DFT results

TiVMn$_2$ in Fm$\bar{3}$m, No. 225 by r²SCAN -> density ρ 6.64 g/cc, signed distance to the hull of all other phases (positive above) 22 meV atom⁻¹, cohesive energy 4.11 eV/atom, density of states at the Fermi level 0.66 per eV per atom
ZrReSi in P4/nmm, No. 129 by r²SCAN -> density ρ 10.01 g/cc, signed distance to the hull of all other phases (positive above) 246 meV atom⁻¹, cohesive energy 6.55 eV/atom, density of states at the Fermi level 0.81 per eV per atom
Y$_3$MoN$_5$ in I4/mcm, No. 140 by r²SCAN -> density ρ 5.93 g/cc, signed distance to the hull of all other phases (positive above) 115 meV atom⁻¹, cohesive energy 6.03 eV/atom
copper metasilicate (CuSiO$_3$) in Pmma, No. 51 by r²SCAN+U+rVV10 -> density ρ 4.16 g/cc, signed distance to the hull of all other phases (positive above) 35 meV atom⁻¹
Pd$_3$InAs$_3$ in P2$_1$, No. 4 by r²SCAN+rVV10 -> density ρ 8.70 g/cc, signed distance to the hull of all other phases (positive above) 65 meV atom⁻¹, cohesive energy 3.97 eV/atom, density of states at the Fermi level 0.34 per eV per atom
La2AlO4 in I4/mmm by r²SCAN -> density ρ 6.85 g/cc, signed distance to the hull of all other phases (positive above) 105 meV atom⁻¹, cohesive energy 6.65 eV/atom, density of states at the Fermi level 0.26 per eV per atom
ZrTa$_2$C$_2$ in Cm, No. 8 by r²SCAN -> density ρ 11.73 g/cc, signed distance to the hull of all other phases (positive above) 29 meV atom⁻¹, cohesive energy 8.16 eV/atom, density of states at the Fermi level 0.20 per eV per atom
Re$_2$Si in Cmcm, No. 63 by r²SCAN -> density ρ 16.32 g/cc, signed distance to the hull of all other phases (positive above) 125 meV atom⁻¹, cohesive energy 6.71 eV/atom, density of states at the Fermi level 0.59 per eV per atom
CuFeSc$_2$O$_5$ in P$\bar{6}$m2, No. 187 by r²SCAN -> density ρ 4.47 g/cc, signed distance to the hull of all other phases (positive above) 25 meV atom⁻¹, cohesive energy 6.10 eV/atom
RuPoBr$_6$ in P$\bar{3}$1m, No. 162 by r²SCAN+rVV10 -> density ρ 5.32 g/cc, signed distance to the hull of all other phases (positive above) 57 meV atom⁻¹, cohesive energy 2.65 eV/atom
NaIn4SnSb3 in P-43m by r²SCAN+rVV10 -> density ρ 5.47 g/cc, signed distance to the hull of all other phases (positive above) 36 meV atom⁻¹, cohesive energy 2.80 eV/atom, density of states at the Fermi level 0.00 per eV per atom
SrY$_2$BiSe$_6$ in P1, No. 1 by r²SCAN -> density ρ 5.12 g/cc, signed distance to the hull of all other phases (positive above) 35 meV atom⁻¹, cohesive energy 4.41 eV/atom
manganese titanate (MnTiO$_3$) in R3c, No. 161 by r²SCAN+U -> density ρ 4.65 g/cc, signed distance to the hull of all other phases (positive above) 37 meV atom⁻¹ [measured: density 4.68 g/cm³ (LiNbO3 structure (MnTiO3-II))]
ordered CsGe$_{0.5}$Si$_{0.5}$ in C2/c, No. 15 by r²SCAN -> density ρ 3.77 g/cc, signed distance to the hull of all other phases (positive above) 16 meV atom⁻¹, cohesive energy 2.71 eV/atom
TaMo2C2 in Pnma by r²SCAN -> density ρ 11.04 g/cc, signed distance to the hull of all other phases (positive above) 24 meV atom⁻¹, cohesive energy 7.22 eV/atom, density of states at the Fermi level 0.38 per eV per atom
HoGaBr6 in P-1 by r²SCAN+rVV10 -> density ρ 4.46 g/cc, signed distance to the hull of all other phases (positive above) 5 meV atom⁻¹
Fe2TiO5 in Cmcm by r²SCAN -> density ρ 4.38 g/cc, signed distance to the hull of all other phases (positive above) 37 meV atom⁻¹, cohesive energy 5.79 eV/atom [measured: density 4.39 g/cm³ (pseudobrookite, calculated from unit cell, X-ray)]
aluminum nitride (AlN) in P6$_3$/mmc, No. 194 by r²SCAN -> density ρ 4.05 g/cc, signed distance to the hull of all other phases (positive above) 341 meV atom⁻¹, cohesive energy 5.48 eV/atom [measured: AlN (P63mc): density 3.255 g/cm³, cohesive energy 5.76 eV per atom (heats of formation)]
YMg$_2$Pt in Cmcm, No. 63 by revTPSS -> density ρ 6.40 g/cc, density of states at the Fermi level 0.57 per eV per atom
WMo$_2$N$_6$ in P1, No. 1 by r²SCAN -> density ρ 5.95 g/cc, signed distance to the hull of all other phases (positive above) 72 meV atom⁻¹, cohesive energy 5.71 eV/atom, density of states at the Fermi level 0.02 per eV per atom
Zn2AlP5 in I-4 by LAK -> density ρ 3.28 g/cc, signed distance to the hull of all other phases (positive above) 71 meV atom⁻¹
HfAl$_3$Si in Cmcm, No. 63 by r²SCAN -> density ρ 5.49 g/cc, signed distance to the hull of all other phases (positive above) 45 meV atom⁻¹, cohesive energy 4.67 eV/atom, density of states at the Fermi level 0.25 per eV per atom
Hf$_4$Zr$_3$GeO$_{16}$ in P$\bar{4}$2m, No. 111 by HSE06 -> density ρ 8.35 g/cc
NbSiO4 in P1 by r²SCAN -> density ρ 4.15 g/cc, signed distance to the hull of all other phases (positive above) 42 meV atom⁻¹, cohesive energy 6.61 eV/atom
Hg7BeSe8 in F-43m by r²SCAN+rVV10 -> density ρ 7.79 g/cc, signed distance to the hull of all other phases (positive above) 61 meV atom⁻¹, cohesive energy 2.20 eV/atom, density of states at the Fermi level 0.00 per eV per atom
Sr$_2$Cu$_8$Fe$_6$O$_{15}$ in C2, No. 5 by r²SCAN+U -> density ρ 4.79 g/cc, signed distance to the hull of all other phases (positive above) 57 meV atom⁻¹
SnS$_3$ in Pnma, No. 62 by r²SCAN+rVV10 -> density ρ 3.64 g/cc, signed distance to the hull of all other phases (positive above) 78 meV atom⁻¹, cohesive energy 3.49 eV/atom, density of states at the Fermi level 0.02 per eV per atom
Sc2VC2 in P-3m1, no spin by r²SCAN -> density ρ 4.09 g/cc, cohesive energy 6.15 eV/atom, density of states at the Fermi level 0.506 per eV per atom
ZnMoN$_2$ in P3m1, No. 156 by r²SCAN -> density ρ 7.72 g/cc, cohesive energy 4.57 eV/atom
TcMn$_4$Os$_3$ in P$\bar{6}$m2, No. 187 by r²SCAN -> density ρ 13.48 g/cc, cohesive energy 5.43 eV/atom, density of states at the Fermi level 0.86 per eV per atom
LiAlW$_2$N$_4$ in Pnnm, No. 58 by r²SCAN -> density ρ 10.49 g/cc, signed distance to the hull of all other phases (positive above) -59 meV atom⁻¹, cohesive energy 6.07 eV/atom
Fe$_2$O(SO$_4$)$_2$·8H$_2$O in P$\bar{1}$, No. 2 by r²SCAN+U+rVV10 -> density ρ 2.03 g/cc, signed distance to the hull of all other phases (positive above) 37 meV atom⁻¹ [measured: Fe2(SO4)2O(H2O)8 (hohmannite, P-1): density 2.255 g/cm³ (measured specific gravity)]